Calculated properties

r²SCAN+rVV10 gives CuMnInSe3 (space group Cm) a b-axis hole mass m_h,b of 0.35 m0 and a hole effective mass along the c axis of 2.5 m0.
r²SCAN+rVV10 predicts that LaInGeS4 (space group P21) has a hole effective mass at 3 degrees from the crystallographic c direction of 0.45 m0, a hole effective mass at 3 degrees from the direction perpendicular to the bc plane of 1.0 m0 and a b-axis hole mass m_h,b of 1.7 m0.